DFT results

* alpha-GeTe (11-20), film 8.4 angstroms in thickness: r2SCAN meta-GGA surface energy per unit area 0.26 J m-2
* B5N2P3 (010) [Imm2, orthorhombic], film 7.4 angstroms in thickness: DFT-LDA (remark: doubtful: it includes the strain energy of another functional's geometry) surface energy per unit area 2.16 J m-2